Computed values

We ran rev-vdW-DF2 on Li6SbAs (Amm2, orthorhombic) (remark: doubtful: it includes the strain energy of another functional's geometry) and found that its energy of mixing from Li3Sb and Li3As in the P63/mmc structure is 10.57 meV/atom.